Calculated properties

Q: What does BLYP give for NbTa$_{2}$P$_{3}$ [Ima2]?
A: The calculated bandgap energy is 0.00 eV.

Q: What does DFT-PBEsol give for ScTlK$_{2}$Br$_{6}$ [Fm$\bar{3}$m] (under 8 GPa pressure)?
A: The volume per atom is 29.3 Å^3/atom.

Task: estimate the DFT-PBE result for Ta$_{2}$SrLi$_{2}$S$_{7}$ [I4/mmm].
Answer: lowest zone-center optical phonon frequency (negative if imaginary) -116.8 cm^-1

Task: estimate the DFT-r2SCAN result for ordered Ba$_{0.5}$Sr$_{0.5}$MnO$_{3}$ [P$\bar{6}$m2] (-2.4% uniaxial strain parallel to [1$\bar{1}$00]) (remark: not the ground state).
Answer: CBM effective mass 0.94 mₑ

Q: What does SCAN give for HfPd [Pm-3m]?
A: The density of states N(E) averaged over approximately E$_{F}$ ± 0.2 eV is 0.787 states/eV per atom and the ⟨v$_{F}$⟩ is 5.992 10⁵ m/s.

Task: estimate the DFT-PBEsol result for LaTeF [P4/nmm] (remark: without LO-TO splitting).
Answer: highest phonon wavenumber at q = 0 (without LO–TO splitting) 262 cm^-1

Q: What does HSE06@PBE give for a two-dimensional crystal of ZrHf$_{2}$S$_{4}$Se$_{2}$?
A: The calculated lowest direct bandgap is 2.018 eV.

Task: estimate the rVV10 result for CdPbS$_{2}$ [P4/mmm] (in the unit cell of SnCdS$_{2}$).
Answer: mean nearest-neighbour (NN) spacing 2.853 Å and average distance from the Pb site to its 6 nearest neighbors 2.854 Å